Q: What does DFT (r2SCAN) give for tetragonal PtGa2 (space group I4/mcm)?
A: The density is 11.26 g/cm³, the cohesive energy is 4.25 eV/atom and the states at Fermi level is 0.37 per eV per atom.

Task: estimate the hybrid DFT (HSE06) result for tetragonal PdPtS2 (space group P42/m).
Answer: calculated least direct gap 0.97 eV

Task: estimate the DFT (r2SCAN) result for tetragonal Ba3LaIr (space group P4/mmm).
Answer: largest atomic moment 0.06 μB, magnetisation 0.01 T and size of the spin polarisation at Fermi level 4 %

Task: estimate the DFT (r2SCAN) result for rhombohedral ThNF (space group R-3m).
Answer: shear modulus 67 GPa and Young's modulus 174 GPa

Task: estimate the DFT (r2SCAN) result for DyYNi3P3O (space group P4/nmm).
Answer: bulk modulus 130 GPa

Task: estimate the hybrid DFT (HSE06) result for CuHgCdAlTe4 (space group I-4).
Answer: calculated band gap 1.41 eV

Q: What does DFT (r2SCAN) give for tetragonal CuGa2AsS2 (space group I-4m2)?
A: The volume is 20.0 Å³ per atom.

Task: estimate the DFT (r2SCAN) result for Cu12MgAl3S16 (space group I-43m).
Answer: shear modulus 23 GPa and Young's modulus 63 GPa

Q: What does BSE on r2SCAN give for Al(CO3)F (space group P-6)?
A: The linear dichroism of the C K edge is 27.00 Mb and the depth of the C K edge's first peak under the conduction band by the Bethe-Salpeter equation is 7.0 eV.

Task: estimate the DFT (r2SCAN) result for hexagonal Zr4Mo4GeSiC6 (space group P-6m2).
Answer: logarithmic mean energy of the phonons that couple 14.3 meV, London penetration depth without defects in r2SCAN 119 nm, coherence length without defects in r2SCAN 5 nm, spread of the superconducting gap over the Fermi surface in r2SCAN 39 % and product of λ and the phonons' mean square energy in r2SCAN 1101 meV²

Q: What does DFT (r2SCAN) give for orthorhombic NaGdTaNbO7 (space group Imma)?
A: The net magnetic moment is 0.00 μB per atom.

Task: estimate the DFT (r2SCAN) result for orthorhombic Sc3B4O (space group Imm2).
Answer: volume 11.5 Å³ per atom

Q: What does DFT (r2SCAN) give for the (01-11) surface of VWMo (space group P3m1)?
A: The surface energy is 3.18 J/m².

Task: estimate the r2SCAN+rVV10 result for a (111) slab of monoclinic Mg4InGa3Sb4Se4 (space group Pm).
Answer: surface energy 0.61 J/m²

Task: estimate the HSE06 with spin-orbit coupling where it matters result for monoclinic Sr8BiSb3Se2 (space group C2) (carriers: both).
Answer: mean electron effective mass 0.29 electron masses

Task: estimate the r2SCAN+rVV10 result for monoclinic BiSbTe3 (space group P2/m).
Answer: volume 34.2 Å³ per atom

Q: What does DFT (r2SCAN) give for TiFeRhAl (space group P42/mmc)?
A: The density is 7.45 g/cm³, the energy above competing phases is 43 meV/atom and the cohesive energy is 5.31 eV/atom.

Task: estimate the DFT (r2SCAN) result for Al2S3 (space group Cc).
Answer: shear modulus 26 GPa and Young's modulus 63 GPa

Q: What does DFT (PBEsol) give for a (301) slab of tetragonal Nb2ReB2 (space group P4/mbm)?
A: The surface energy is 3.60 J/m².

Task: estimate the DFT (PBEsol) result for trigonal LiSb3Te2 (space group P-3m1).
Answer: volume 27.8 Å³ per atom

Q: What does r2SCAN+DMFT at 600 K with a fixed double counting give for MoPt2-type CrNi2 (space group Immm) (double counting: fixed, bands: r2scan, kelvin: 600)?
A: The resistivity's change with a tenth of the assumed scattering rate is 77 %.

Q: What does DFT (r2SCAN) give for the (001) surface of Rb2WO3(SeO3) (space group Pnma) (remark: may be polar)?
A: The surface energy is 0.91 J/m².

Q: What does hybrid DFT (HSE06) give for monoclinic NaMg5CdInO8 (space group Pm)?
A: The calculated band gap is 2.72 eV.

Task: estimate the r2SCANh result for rhombohedral Ba2Pb2Ti3GeO12 (space group R3m).
Answer: net magnetic moment 0.00 μB per atom

Q: What does DFT (r2SCAN) give for rhombohedral Cu3WSbTe3 (space group R3m)?
A: The density is 7.15 g/cm³ and the cohesive energy is 3.66 eV/atom.

Q: What does r2SCAN+rVV10 give for PtSnS3 (space group R-3)?
A: The formation energy is -0.33 eV per atom.

Task: estimate the DFT (r2SCAN) result for Ti4Ta5O (space group Immm).
Answer: shear modulus 50 GPa and Young's modulus 135 GPa

Q: What does Boltzmann equation in r2SCAN+U give for orthorhombic BaLu2MnO5 (space group Pnma) (temperature: 300)?
A: The mean width of the phonons, as a share of their frequency, in r2SCAN+U at 300 K is 3.0 % and the share of the lattice thermal conductivity that is tunnelling between modes at 300 K by the Boltzmann equation in r2SCAN+U is 14.38 %.

Task: estimate the hybrid DFT (HSE06) result for orthorhombic B2CN2 (space group Pmn21).
Answer: formation energy -0.94 eV per atom

Q: What does r2SCAN+U give for triclinic CuTiF6 (space group P-1)?
A: The shear modulus is 17.6 GPa and the Young's modulus is 42.1 GPa.

Q: What does Boltzmann equation in r2SCAN+rVV10 give for WMoS4 (space group P-6m2) (temperature: 300)?
A: The mean lattice thermal conductivity in r2SCAN with dispersion forces at 300 K is 95.4 W/(m K), the lattice thermal conductivity in its worst direction at 300 K by the Boltzmann equation in r2SCAN is 1.75 W/(m K), the ratio of the best direction's lattice thermal conductivity to the worst's at 300 K by the Boltzmann equation in r2SCAN is 81.27, the mean width of the phonons, as a share of their frequency, at 300 K by the Boltzmann equation in r2SCAN is 0.20 % and the share of the lattice thermal conductivity that is tunnelling between modes at 300 K by the Boltzmann equation in r2SCAN is 0.00 %.

Task: estimate the r2SCAN+rVV10 result for ScAsSe3 (space group Pnma).
Answer: formation energy -1.03 eV per atom